{"compound": "substrate-free film of 6 cation layers cut parallel to (100) from crystalline TiO2 of the α-PbO2 structure type (Pbcn)", "system": "indexed on a 4.5 × 5.5 × 4.9 Å cell, with 3 H2O taken up on each face per 27 Å² cell", "method": "r2SCAN+rVV10", "remark": "not checked against measurements", "average charge from Bader analysis for surface H2O not attached to any cation [e]": 0.03}
{"compound": "free-standing θ-Al2O3(-201) slab (C2/m) with 6 cation layers", "system": "indexed on a 11.8 × 2.9 × 5.6 Å cell, 2×1 cell, with 4 H2O taken up on each face per 41 Å² cell", "method": "r2SCAN+rVV10", "remark": "not checked against measurements", "average charge from Bader analysis for surface H2O not attached to any cation [e]": 0.00}